Simulation summary

| formula | case | theory | remark | result |
|---|---|---|---|---|
| (100) LiF | ligand transfer F* + SiHCl(CH3)2 → H* + SiFCl(CH3)2, which hands H to a top Li atom (originally bonded to 5 F), 1.18 nm² surface cell | ωB97M-V//r²SCAN+rVV10 | not checked against measurements; a surface atom is also pulled from its site | reaction energy (from the separated reactants to the adsorbed products, before desorption) 2.32 eV |
| CH₃N(C)CH₂CNCH* → CH₃N(C)CH₂CNC* + H* on Co(0001) | - | optB88-vdW//rev-vdW-DF2 | not checked against measurements | reaction energy (each species adsorbed separately) -0.25 eV |
| HI* → H* + I* step on Si-terminated TaSi₂(101̄2) carrying a preadsorbed silicon density of 7.9 per nm² | surface cell area 1.53 nm² | RPBE//rev-vdW-DF2 | not checked against measurements; the surface itself rearranges | reaction energy (each species adsorbed separately) -1.04 eV |
| the reaction Ti(CH3)2* → Ti(CH3)* + CH3* on Si/Ti-terminated Ti5Si3(0001) | - | r²SCAN+rVV10//rev-vdW-DF2 | this method puts whole depositions too far uphill; run without spin, with rev-vdW-DF2's change with spin added; the program warned about an electronic state | reaction energy (each species adsorbed separately) -0.57 eV |
| surface reaction CH₃OH* → CH₃* + OH* on the (321) facet of Mo precovered with 1.8 acac nm⁻² | 1.67 nm² cell, acac: acetylacetonate | RPBE//rev-vdW-DF2 | not checked against measurements; the layer has a lower arrangement that the search missed | reaction energy (each species adsorbed separately) -2.03 eV |
| reaction Al(CH3CH(CH2)CH3)(Cp)* → Al(CH3CH(CH2)CH3)* + (Cp)* on Al/Cu-terminated η2-CuAl(001) (axes b < c < a) | - | rev-vdW-DF2 | this method puts whole depositions too far uphill | reaction energy (each species adsorbed separately) -0.43 eV |
| the reaction CH3OH* → CH3O* + H* on Ir(111) precovered with 7.8 CO per nm² | 1.03 nm² cell | rev-vdW-DF2 | not checked against measurements; the layer rearranges into a higher form than its reference, and a lower one may exist | reaction energy (each species adsorbed separately) 0.19 eV |
| dissociation of adsorbed CH₃CH(CH₃)NCH₂ into CH₃CH(CH₃)NCH* and H* on Al-terminated NiAl(100) | - | RPBE//rev-vdW-DF2 | not checked against measurements | reaction energy (each species adsorbed separately) -0.26 eV |
| amorphous SiOCN (hydrogen content 11 at.%, cell composition Si₄₀O₄₀N₁₈C₁₀H₁₄) | reaction Si-N + H2S → Si-SH + H-N of one molecule with one Si-N bond, one site selected as typical, initial bond length 1.81 Å, attacked Si linked to 2 O and 2 N, leaving-group N to 3 Si at 106° and 127° to the bond being broken | PBE0-D3(BJ) on r²SCAN+rVV10 geometries | the same calculation in r2SCAN+rVV10 missed its lab check on reaction energies; the glass is a bond-switching model | reaction energy (from the free gas and the empty glass, negative if favourable) 1.07 eV |
| elementary step Si₂H₆* → 2 SiH₃* over Rh(111) in the presence of 1.9 coadsorbed acac ligands per nm² | 1.57 nm² cell, acac: acetylacetonate | rev-vdW-DF2 | not checked against measurements; an adsorbed state may be short-lived; only a state on top of the layer, and a chemisorbed one may have been missed; it may split as it lands | reaction energy (each species adsorbed separately) -3.76 eV |
| H-terminated Ge(100)-(2×1) (one H per dimer atom) | etch step (*Ge)Ge(OH)3 + H2O(g) → *GeH + Ge(OH)4(g) (H2O breaking the last Ge-Ge back bond; once the site has reacted with 2 H2O), 1.28 nm² surface cell | HSE06-D3(BJ)//r²SCAN+rVV10 | not checked against measurements; may include the relief of strain in an etched pit | reaction energy (from the separated reactants to the separated products) 0.39 eV; reaction energy (from the separated reactants to the adsorbed products, before desorption) -0.19 eV; desorption energy of the gaseous product 0.58 eV |
| HfSi(210) surface reaction HfF₄* → HfF₃* + F* (Si-terminated slab, cell edges b < c < a) | - | RPBE//rev-vdW-DF2 | this method puts whole depositions too far uphill | reaction energy (each species adsorbed separately) 0.16 eV |